First-principles data

When Ca2IrIn8 (P4/mmm) is calculated with r²SCAN, the energy width ΔE of the hyperbolic window is 0.00 eV and the mean imaginary dielectric constant ε₂ due to interband transitions at wavelengths of 800 to 2500 nm is 58.
When CoFeMg2Ge2 (No. 72) is calculated with r²SCAN, the bulk modulus B0 is 82 GPa.
When Al2BaSe4 (No. 87) is calculated with r2SCAN+rVV10, the in-plane (ab) hole effective mass is 1.1 mₑ and the c-axis hole effective mass is 2.2 mₑ.
When AlCu2Sc3 (No. 123) is calculated with r²SCAN, the bulk modulus B0 is 90 GPa.
When RbK2Tl3Cl6 (C2/m) is calculated with r2SCAN+rVV10, the density-of-states mass of conduction electrons is 0.50 mₑ, the NC (300 K) is 8.8e+18 cm^-3, the energy separation between the two lowest conduction bands is 0.36 eV, the hole mass is 4.9 mₑ, the density of states effective mass of holes is 7.1 mₑ and the effective density of states at the valence band edge at 300 K is 4.8e+20 cm^-3.
When VCaSi2O6 (No. 15) is calculated with r2SCAN+U, the maximum sphere-projected spin moment is 2.23 μ_B.
When Au7Pd2Ca3 (No. 166) is calculated with r²SCAN, the absorptive part of the interband relative permittivity at 3 eV is 7.4 and the absorptive part of the interband relative permittivity at 5 eV is 4.5.
When Na2Ag2CaBr6 (C2/m) is calculated with r2SCAN+rVV10, the me* (17° from c*) is 0.31 mₑ, the electron effective mass along b is 0.32 mₑ and the effective electron mass at 17° to the a direction is 0.34 mₑ.
When Al3RuCa2 (No. 166) is calculated with r²SCAN, the small-sphere absorption in water over the 400–700 nm range is 19 μm²/μm³ and the small-sphere absorption in water over the 700–1350 nm range is 6.8 μm²/μm³.
When A15 Ta3Sb is calculated with r²SCAN, the bulk modulus B0 is 199 GPa.
When Zn4Au2Mg3 (No. 12) is calculated with r²SCAN, the volume is 17.6 Å³ per atom.
We ran r²SCAN on BiAu2As (No. 166) and found that its absorptive part of the interband relative permittivity at 3 eV is 9.7 and its absorptive part of the interband relative permittivity at 5 eV is 4.2.
We ran r²SCAN on Pt2NiCa2 (No. 71) and found that its electric field gradient (EFG) Vzz at calcium nuclei is -2.70 ×10²¹ V/m², its EFG asymmetry (Ca) is 0.64, its magnitude of CQ(Ca) is 2.67 MHz, its highest zero-field quadrupole resonance frequency of the Ca nuclei is 0.546 MHz, its electric field gradient (EFG) Vzz at nickel nuclei is 2.32 ×10²¹ V/m² and its EFG asymmetry (Ni) is 0.50.
We ran r²SCAN on PdAs2 (No. 15) and found that its calculated min. direct gap is 0.66 eV.
When Rb5Tl3O (Cmcm) is calculated with r2SCAN shifted to the HSE06 gap, the refractive index n (λ → ∞) is 3.70, the ion-clamped dielectric constant is 13.7, the refractive index at 589 nm is 2.25, the double refraction at long wavelengths is 0.973, the optical birefringence at 589 nm is 1.499 and the direct absorption edge (α = 1 μm⁻¹) is 0.80 eV.
We ran r²SCAN on CuPtSr2P2 (No. 187) and found that its mean imaginary dielectric constant ε₂ due to interband transitions at wavelengths of 800 to 2500 nm is 7.9.